Computed values

Sr2Ca2SiGeO8 (C2) / rigid-ion Morse (force field) / shear modulus (Hill average) 31.15 GPa / Young's modulus (Hill average) 82.81 GPa / highest zone-centre vibration of the computed cell 897.8 cm⁻¹ / energy of mixing from Sr4SiGeO8 and Ca4SiGeO8 in the F222 structure -5.113 meV/atom / Poisson's ratio (Hill average) 0.329 / longitudinal speed of sound in a polycrystal 5.612 km/s